Calculated properties

Ni9V2O12 (space group C2/m) (start: r²SCAN) was studied in spin-polarised G0W0 from r2SCAN, where its G0W0 quasiparticle energy of the lowest unoccupied d level measured from EC (r2SCAN start) equals 0.00 eV.
inverse spinel nickel aluminate (space group Imma) (start: r²SCAN) was studied in spin-polarised G0W0 from r2SCAN, where its G0W0 quasiparticle energy of the lowest unoccupied d level measured from EC (r2SCAN start) equals 0.00 eV.
KMnS2 (space group C2/c) (start: r²SCAN) was studied in spin-polarised G0W0 from r2SCAN, where its G0W0 quasiparticle energy of the lowest unoccupied d level measured from EC (r2SCAN start) equals 0.00 eV.
Within spin-polarised G0W0 from r2SCAN, nickel tellurite (space group P6_3) (start: r²SCAN) is found to have a G0W0 quasiparticle energy of the lowest unoccupied d level measured from EC (r2SCAN start) of 0.00 eV.